{"compound": "PbAt2", "space_group": "P63mc", "system": "+1.2% uniaxial strain along [11-20]", "method": "r²SCAN+rVV10", "volume [Å³ per atom]": 44.8}